Computed values

PBEsol ΔSCF on r²SCAN+rVV10 geometries run on hydroxylated α-cristobalite SiO2(101) (single silanols, 4.9 OH/nm²), C atom (in C6H16HfN2O; bonded to 2 H, N and C; one of 2 alike) of the adsorbed product of the step O-Hf(NEtMe)3* + O → O-HfO(NEtMe)2* + NEtMe (earlier: Hf(NEtMe)4 binds at O-H and loses NEtMe as HNEtMe), coverage 0.61 per nm² (remark: its lab check passed, but had no case like this; the product may have lower forms) finished: C 1s binding energy (referenced to the vacuum level of the adsorbate-free surface, calibrated to one measured line) = 291.51 eV